Computed values

bare Mo(110) versus chlorinated monoclinic HfO2(-111), with 2.3 terminal Cl and 6.9 bridging Cl per nm², initial uptake of MoO2Cl2 with no inhibitor, 10 Pa precursor partial pressure by transition-state theory on r²SCAN+rVV10 (no better than guessing on published processes) (remark: this method missed its lab check on sticking probabilities; first steps on ideal surfaces, not a film's selectivity; the limits are for a further step that takes 1 s or no time; this approach missed its lab check on selectivity; uptake on Mo(110) may be too high) -> lower limit of log10 of the uptake rate on Mo(110) over that on chlorinated HfO2 (250 °C) 7.5, lower limit of log10 of the uptake rate on Mo(110) over that on chlorinated HfO2 (400 °C) 6.9, lower limit of log10 of the uptake rate on Mo(110) over that on chlorinated HfO2 (550 °C) 6.5, upper limit of log10 of the uptake rate on Mo(110) over that on chlorinated HfO2 (250 °C) 14.1, upper limit of log10 of the uptake rate on Mo(110) over that on chlorinated HfO2 (400 °C) 14.8, upper limit of log10 of the uptake rate on Mo(110) over that on chlorinated HfO2 (550 °C) 15.2